Computed values

## Zr3Hf3Y4O18 (No. 8), under 2.5 GPa pressure
BEEF-vdW results
volume per atom: 14.2 A^3/atom